{"formula": "C14H12Cl2CuN4S2", "sg": "P21, monoclinic", "xc": "r2SCAN+rVV10", "electron mass (at 9° from [10−1]) [m_e]": 44}
{"formula": "BiAgY4S8", "sg": "R3m, rhombohedral", "xc": "r2SCAN+rVV10", "electron mass (in the ab plane) [m_e]": 0.72, "electron mass (along c) [m_e]": 0.88}
{"formula": "Tc2NaK3O8", "sg": "C2/m, monoclinic", "xc": "r²SCAN", "electron mass (along b) [m_e]": 2.8, "electron mass (along a) [m_e]": 15}
{"formula": "GaCsH2", "sg": "Pnma, orthorhombic", "xc": "r²SCAN", "electron mass (along b) [m_e]": 0.46, "electron mass (along c) [m_e]": 0.58, "electron mass (along a) [m_e]": 1.1}